DFT results

trigonal BaCuO2 in P3121
functional: HSE06
electronic density of states near the Fermi level (within about 0.4 eV): 0.351 states/eV per atom

orthorhombic BiO8SbSc2(010) in Cmmm, film 10.4 angstroms in thickness
functional: MS1
theoretical minimum direct band gap: 1.102 eV

hexagonal BaGe4Pd6 in P-6m2, substitutional Zn on the Ge site (Zn(Ge)) (9-fold site), on 1 of 12 sublattice sites
functional: r2SCAN+rVV10
electronic density of states near the Fermi level (within about 0.4 eV): 0.383 states/eV per atom

Sr2Ag6In in P-3m1
functional: r2SCAN+SOC
E_f: -0.24 eV per atom

triclinic As8Ba7Ge4Sr in P1
functional: r2SCAN
onset of the high-absorption region (α ≥ 10/μm): 1.449 eV
reflectance (589 nm): 37.04 %
index of refraction n for 589 nm light: 3.581
k at 589 nm: 1.329
index of refraction n for 193 nm light: 1.439
k at 193 nm: 1.987

monoclinic Co7Nb2 in C2/m
functional: PBEsol
K0: 235 GPa

TaPt14Cu in P4/mmm
functional: PBEsol
E_f: -0.23 eV per atom

tetragonal AgScTe2 in P-421m
functional: mBEEF
remark: doubtful: it includes the strain energy of another functional's geometry
E_f: -0.91 eV per atom